Computed values

Ca-Mg-Al compound CaMg<sub>8</sub>Al<sub>4</sub> in I4/mmm, no. 139 by r²SCAN => Ca 3d contribution to N(E<sub>F</sub>) in states per eV per Ca atom 0.48, Al 3p contribution to N(E<sub>F</sub>) in states per eV per Al atom 0.40
Sr-Pt-Al compound Sr<sub>2</sub>Pt<sub>3</sub>Al<sub>5</sub> in Cmc2<sub>1</sub>, no. 36 by r²SCAN => density of states at the Fermi energy 0.46 per eV per atom
La-Sc-Au-Al compound La<sub>2</sub>ScAu<sub>4</sub>Al<sub>3</sub> in P-4m2, no. 115 by r²SCAN (remark: metallic, and in good metals electrons carry most of the heat) => bulk-to-shear modulus ratio 3.27, speed of longitudinal sound waves 3.81 km s⁻¹, transverse sound velocity 1.77 km s⁻¹, mean acoustic wave velocity 2.00 km s⁻¹, characteristic Debye temperature Θ 213 K, κ<sub>min</sub> 0.53 W m-1 K-1
thallium iridium fluoride TlIrF<sub>6</sub> in R-3m, no. 166 by r²SCAN => net magnetization 0.00 μB/atom
manganese nickel germanide MnNi<sub>2</sub>Ge<sub>3</sub> in Cmmm, no. 65 by r²SCAN => density of states at the Fermi energy 0.53 per eV per atom
sodium calcium zinc arsenide Na<sub>2</sub>CaZnAs<sub>2</sub> in Pmc2<sub>1</sub>, no. 26 by r2SCAN shifted to the HSE06 gap => calculated onset energy in excess of the band gap E<sub>g</sub> 0.12 eV, threshold energy for direct absorption of 10 per micrometer 2.41 eV, absorption coefficient at 589 nm from direct transitions 6.4 per μm, maximum theoretical PV efficiency for a 0.5-micrometer-thick absorber (direct absorption only) 26.9 %
CrTaF6 in Fm-3m by HSE06 => calculated electronic band gap 0.90 eV
lanthanum scandium aluminum oxide La<sub>3</sub>ScAl<sub>2</sub>O<sub>9</sub> in P-3m1, no. 164 by r2SCAN shifted to the HSE06 gap => threshold energy for direct absorption of 1 per micrometer 5.39 eV, calculated onset energy in excess of the band gap E<sub>g</sub> 0.79 eV, threshold energy for direct absorption of 10 per micrometer 5.53 eV, absorption coefficient at 589 nm from direct transitions 0.00 per μm, maximum theoretical PV efficiency for a 0.5-micrometer-thick absorber (direct absorption only) 0.0 %
C<sub>7</sub>H<sub>9</sub>NO<sub>3</sub> in P2<sub>1</sub>2<sub>1</sub>2<sub>1</sub>, no. 19 by r2SCAN+rVV10 shifted to the HSE06 gap => index of refraction along a at a wavelength of 589 nm 1.72, refractive index for 589 nm light polarised parallel to the b-axis 1.67, refractive index for 589 nm light polarised parallel to the c-axis 1.68
La-In-Sn compound La<sub>2</sub>In<sub>3</sub>Sn in Pmm2, no. 25, Sn-119 Mossbauer data by r²SCAN => isomer shift at Sn nuclei (CaSnO<sub>3</sub> or SnO<sub>2</sub> standard) 1.76 mm/s, ΔE<sub>Q</sub>(Sn) 0.95 mm/s, Sn-site V<sub>zz</sub> -11.5 ×10²¹ V/m², tin electric field gradient (EFG) asymmetry parameter 0.14
C<sub>14</sub>H<sub>26</sub>N<sub>2</sub>O<sub>12</sub>Zn in P-1, no. 2 by r2SCAN+rVV10 => single-crystal elastic constant C11 22.4 GPa, single-crystal elastic constant C12 9.2 GPa, single-crystal elastic constant C13 14.1 GPa, single-crystal elastic constant C22 36.3 GPa, single-crystal elastic constant C23 31.2 GPa, single-crystal elastic constant C33 64.6 GPa
titanium vanadium boride TiV<sub>3</sub>B<sub>4</sub> in Pmm2, no. 25 by r²SCAN => interband ε<sub>2</sub> averaged over 800–2500 nm 37
lanthanum nickel copper germanide La<sub>2</sub>NiCuGe<sub>2</sub> in P-6m2, no. 187 by r²SCAN => formation energy -0.75 eV/atom
sodium manganese oxide NaMnO<sub>4</sub> in P2<sub>1</sub>/c, no. 14 by r²SCAN => single-crystal elastic constant C11 30.7 GPa, single-crystal elastic constant C12 18.3 GPa, single-crystal elastic constant C13 15.7 GPa, single-crystal elastic constant C22 31.5 GPa, single-crystal elastic constant C23 14.8 GPa, single-crystal elastic constant C33 58.4 GPa
zirconium molybdenum gallium carbide Zr<sub>2</sub>Mo<sub>4</sub>Ga<sub>3</sub>C<sub>3</sub> in C2/c, no. 15 by r²SCAN => avg. Bader vol. (Zr) 14.1 Å³, avg. Bader vol. (Mo) 14.1 Å³, avg. Bader vol. (Ga) 17.9 Å³, avg. Bader vol. (C) 10.3 Å³
Mg-Ir-Ag compound Mg<sub>2</sub>IrAg in Fm-3m, no. 225 by r²SCAN => plasma energy 6.39 eV, Fermi-surface rms average of v<sub>F</sub> 8.65 ×10⁵ m/s, product of resistivity and mean free path 11.0 ×10⁻¹⁶ Ω m²
Rb-Ga compound RbGa<sub>3</sub> in I-4m2, no. 119 by r²SCAN => electron occupation of the 4p subshell per rubidium atom 6.0, band center ε_4p − E<sub>VBM</sub> of occupied Rb states -12.73 eV, electron occupation of the 4s subshell per gallium atom 1.1, band center ε_4s − E<sub>VBM</sub> of occupied Ga states -6.29 eV, electron occupation of the 4p subshell per gallium atom 2.2, band center ε_4p − E<sub>VBM</sub> of occupied Ga states -3.08 eV
Sr-Pd-Zn-Sn compound SrPdZn<sub>2</sub>Sn in Imm2, no. 44 by r²SCAN => density of states at the Fermi energy 0.37 per eV per atom
La2Sc2Sb2P in I4/mmm by r2SCAN+rVV10 => plasma energy 2.77 eV, Fermi-surface rms average of v<sub>F</sub> 3.14 ×10⁵ m/s, product of resistivity and mean free path 21.7 ×10⁻¹⁶ Ω m², lowest Drude plasma frequency 2.31 eV, highest plasma frequency ω<sub>p</sub> in any direction 2.97 eV, resistivity–mean free path product along the best axis 19.2 ×10⁻¹⁶ Ω m²
NbCoRhZn in F-43m by r²SCAN => plasma energy 2.43 eV, Fermi-surface rms average of v<sub>F</sub> 2.77 ×10⁵ m/s, product of resistivity and mean free path 24.8 ×10⁻¹⁶ Ω m²
Ga₂TeSeS in Cc, #9 by HSE06 => calculated electronic band gap 2.30 eV
Fe-Co-Zn compound FeCo<sub>3</sub>Zn<sub>2</sub> in Cmmm, no. 65 by r²SCAN => ρ × λ (worst axis) 29.8 ×10⁻¹⁶ Ω m²
LuAsSe in Pnma, no. 62 by r²SCAN => density of states at the Fermi energy 0.011 per eV per atom
Zr3FePd12 in P4/mmm by r²SCAN => density of states at the Fermi energy 0.11 per eV per atom
calcium zinc germanide CaZn<sub>2</sub>Ge<sub>2</sub> in C2/m, no. 12 by r²SCAN => imaginary part of the dielectric constant due to interband transitions at 3 eV 23, imaginary part of the dielectric constant due to interband transitions at 5 eV 7.5
Y5O4(SeO3)2Cl3 in C2/m by r2SCAN shifted to the HSE06 gap => long-wavelength refractive index 1.89, electronic contribution to the dielectric constant 3.56, RI at 589 nm 1.92, long-wavelength birefringence 0.098, refractive-index anisotropy at 589 nm 0.105, Abbe coefficient 42
CuMnP<sub>2</sub>S<sub>6</sub> in C2, no. 5 by r2SCAN+rVV10 => volume 19.7 Å^3/atom
In15Sn4Bi in P4/mmm by r²SCAN => σ<sub>abs</sub>/V for a small spherical nanoparticle in water at λ = 400–700 nm 4.8 μm²/μm³, σ<sub>abs</sub>/V for a small spherical nanoparticle in water at λ = 700–1350 nm 1.2 μm²/μm³
magnesium rhodium antimonide MgRh<sub>2</sub>Sb in P4/mmm, no. 123 by r²SCAN => interband ε<sub>2</sub> averaged over 800–2500 nm 19
francium potassium gallium chloride Fr<sub>2</sub>KGaCl<sub>6</sub> in Fm-3m, no. 225 by r2SCAN+rVV10 => band center ε_3p − E<sub>VBM</sub> of occupied Cl states -1.09 eV
Au2In in I4/mmm by r²SCAN => DOS at the Fermi level (SOC included) 0.31 per eV per atom
Mg-Ni-Cu-Ga compound MgNiCuGa in F-43m, no. 216 by r²SCAN => electron occupation of the 3d subshell per nickel atom 9.0, Ni 3d-band center vs. E<sub>F</sub> (occupied states) -1.74 eV, electron occupation of the 3d subshell per copper atom 9.8, Cu 3d-band center vs. E<sub>F</sub> (occupied states) -3.61 eV, electron occupation of the 4s subshell per gallium atom 1.4, Ga 4s-band center vs. E<sub>F</sub> (occupied states) -7.29 eV